{"compound": "clean Ru(0001) surface", "system": "(cyclopentadienyl)tris(dimethylamido)hafnium adsorbed on a full inhibitor layer of ethanethiol (bound by EtSH → C2H5S* + ½ H2; 6.3 per nm²), less one molecule per cell,, supercell area 1.57 nm², p_gas = 10 Pa", "method": "transition-state theory on rev-vdW-DF2//r2SCAN+rVV10", "remark": "not checked against measurements; with estimated vibrations", "log10 of the equilibrium fractional coverage by the intact molecule, ignoring reactions (250 °C)": -10.4}
{"compound": "Al-doped Σ5 (001) twist grain boundary in fcc Cu", "system": "A = 0.64 nm² per solute", "method": "PBEsol", "remark": "only its sign in r2SCAN was checked against measurements", "Rice-Wang change in the work of separation per solute atom (negative if embrittling) (solute at its most stable site on either fracture surface) [eV]": 0.03}
{"compound": "amorphous-phase Ga2O3", "system": "Ga atom (with a share of the trapped electrons; neighbours O at 1.92, 1.94 and 1.97 Å; nearest metal Ga at 2.87 Å; 1.43 Å from the defect) at an O vacancy (charge 0; the missing O was bonded to 4 Ga; nearest metals Ga at 1.4 Å, Ga at 2.0 Å, Ga at 2.1 Å, Ga at 2.2 Å and Ga at 3.4 Å)", "method": "r2SCAN", "remark": "such values missed their lab check; a learned potential made the glass", "quadrupole coupling C_Q of ⁷¹Ga [MHz]": -26.7, "field-gradient asymmetry η": 0.56}
{"compound": "wurtzite ZnO", "space_group": "P63mc", "system": "interstitial C, in the lowest form on its migration path", "method": "r2SCAN", "remark": "a rival form or path lies close; not checked against measurements", "lowest principal value of the elastic dipole (positive if it expands the crystal) (charge +4, Fermi level at the valence band top) [eV]": 34.7, "middle principal value of the elastic dipole (positive if it expands the crystal) (charge +4, Fermi level at the valence band top) [eV]": 37.4, "highest principal value of the elastic dipole (positive if it expands the crystal) (charge +4, Fermi level at the valence band top) [eV]": 37.4}
{"compound": "a-InGaZnO4 (low density, 4.75 g/cc)", "system": "O atom (bonded to 1 In, 1 Ga and 1 Zn; 2.85 Å from the defect) at an O vacancy holding one H (charge -1; as H on metal; the missing O was bonded to 1 In, 1 Ga and 1 Zn; nearest metals In at 1.7 Å, Zn at 1.8 Å, Ga at 2.3 Å, In at 3.7 Å and In at 4.2 Å)", "method": "LAK on r2SCAN geometries", "remark": "such values missed their lab check; a learned potential made the glass; metals trap two of the electrons, and in HSE06 such forms are almost never as stable as charge +1", "quadrupole coupling C_Q of ¹⁷O [MHz]": 3.64}
{"compound": "wurtzite GaN", "space_group": "P63mc", "system": "vacancy of N, net spin 0 μB at charge +1 and 1 μB at charge 0", "method": "HSE06", "remark": "such energies were too low in their lab check", "vertical photoionization energy (electron release from charge 0) [eV]": 0.90, "vertical emission energy if radiative (hole capture at charge 0) [eV]": 2.31}
{"compound": "elemental silicon", "system": "substitutional Nb dopant, charge 0, spin 1/2, about D2d symmetry, nucleus: Nb with 4 Si at 2.51 to 2.52 Å, part of the defect and with the most spin", "method": "PBEsol on HSE06 geometries", "remark": "not checked against measurements", "quadrupole coupling eQVzz/h of ⁹³Nb [MHz]": -34.4}
{"compound": "monoclinic hafnium dioxide", "system": "Fe on the Hf site, charge 0, spin 2, about C1 symmetry, nucleus: Fe with 6 O at 1.82 to 2.26 Å, part of the defect and with the most spin", "method": "HSE06", "remark": "transition-metal guests' couplings missed their lab check; the ground state is unsure; the orbital term is left out, and may be large", "isotropic ⁵⁷Fe hyperfine coupling a [MHz]": -16.5, "axial ⁵⁷Fe hyperfine coupling b (A∥ = a + 2b) [MHz]": 2.72}
{"compound": "hexagonal moly disilicide", "system": "interstitial Cl, best-case growth conditions for incorporation, μ_Cl = -1.68 eV with the elemental standard state as zero", "method": "r2SCAN with HSE06 band edges", "remark": "an unsure finite-size correction; a lower state may be missing; not checked against measurements", "formation energy with Fermi level at valence band top (charge +1) [eV]": 10.41, "formation energy with Fermi level at valence band top (charge 0) [eV]": 10.75, "formation energy with Fermi level at valence band top (charge -1) [eV]": 11.08, "formation energy with Fermi level in mid gap [eV]": 10.67}
{"compound": "a-SiO2 (4.1 OH/nm²)", "system": "etch step (*O)Si(OH)3 + H2O(g) → *OH + Si(OH)4(g) (H2O breaking the last Si-O back bond, with a neighbouring group of the surface as the proton's relay; once the site has reacted with 2 H2O), surface Si with pre-reaction bonds to O of 1.61, 1.61, 1.63 and 1.65 Å, of which the 1.63 Å one breaks, lateral cell area 1.45 nm²", "method": "r2SCAN+rVV10", "remark": "one patch of a glass that a learned potential made; one site of one small amorphous model; the surface is metastable, as it has a lower form", "highest occupied level of the slab (before the step, relative to vacuum) [eV]": -8.03, "lowest unoccupied level of the slab (before the step, relative to vacuum) [eV]": -1.81, "highest occupied level of the slab (after the step, with any gaseous product gone, relative to vacuum) [eV]": -8.42, "lowest unoccupied level of the slab (after the step, with any gaseous product gone, relative to vacuum) [eV]": -2.21}
{"compound": "bond-breaking step that turns adsorbed Hf(NH3)Cl2 into adsorbed Hf(NH2)Cl2 plus hydrogen adatom on Hf/N-terminated HfN(100)", "method": "rev-vdW-DF2", "remark": "this method puts whole depositions too far uphill; the program warned about an electronic state", "reaction energy (each species adsorbed separately) [eV]": -0.90}
{"compound": "CO on O/Ir(111) at an O precoverage of 9.7 atoms/nm²", "system": "surface cell area 1.03 nm²", "method": "rev-vdW-DF2", "remark": "this method missed its lab check on clean surfaces; the layer rearranges into a higher form than its reference, and a lower one may exist; the search may have missed a lower arrangement of the layer", "adsorption energy (negative if bound) [eV]": -1.54, "change in adsorption energy from the clean surface (positive if weaker) [eV]": 0.64}